## ordered Ga0.8Al0.2P0.6As0.4 (space group R3m), (10-10) plane strained biaxially by +1.5%
DFT-PBEsol results
E_strain: 4.768 meV per atom
mean biaxial stress (tension positive): 2.362 GPa

## SnSi2 (space group I-4m2), (001) plane strained biaxially by -2%
GFN1-xTB (tight binding) results
E_strain: 6.007 meV per atom
mean biaxial stress (tension positive): -1.950 GPa

## Rb2PtSe2 (space group Immm), +3.6% biaxial strain in the (100) plane, other dimensions held
PET-OMat-S (machine-learned potential) results
E_strain: 11.98 meV per atom
mean biaxial stress (tension positive): 1.608 GPa

## Cs3Ag2Cl2Br3 (space group I4/mmm), +2% strain along [110], no Poisson relaxation
DFT-PBEsol results
E_strain: 1.607 meV per atom
σ (uniaxial, tension positive): 0.701 GPa